First-principles data

| Compound | Space group | System | Theory | Electron affinity [eV] |
|---|---|---|---|---|
| Pb6Se5 | C2/m | (010)-oriented surface, 6.3 Å film | GGA-PBEsol | 4.75 |
| SnSi6C | Cm | (010)-oriented surface, 7.3 Å film | GGA-PBEsol | 4.53 |